Calculations on a defect pair of silicon-site beryllium and carbon-site chlorine (Be_Si–Cl_C) in 4H-silicon carbide (#186) (4H polytype, charge -1, on the Si site with 4 C at 1.88 to 1.89 Å and the C site with 4 Si at 1.88 to 1.90 Å, atom: Be with 3 C at 1.81 Å and 1 Cl at 2.22 Å, part of the defect) with r2SCAN yield a ground-state q_Bader(Be) of 1.64 e.